DFT results

Within r²SCAN, a PdCoO₂ contact on Si(001) is found to have an interfacial energy γ of -4.73 J/m^2. Within r²SCAN, a Tl contact on BAs(001) is found to have an interfacial energy γ of 0.61 J/m^2. Within r²SCAN, Ag3Sn on 3C-SiC(001) is found to have an interfacial energy γ of 1.85 J/m^2. Within r²SCAN, TiOs on c-BN(001) is found to have an interfacial energy γ of 3.46 J/m^2.